Calculated properties

HISS gives a Si dangling bond (backed by one Ge, one O and one Si) near the interface of SiO2 on Si0.5Ge0.5(001) strained to Si (0.7 Å into the Si0.5Ge0.5 from interface 2, total charge 0, reaction: Si-H → bare Si + H on a nearby anion) (remark: one path at one site in one model; the same calculation in HSE06 missed its lab check) a forward reaction barrier of 3.48 eV, an Ea,rev of 0.72 eV and a reaction energy, ΔE of 2.76 eV.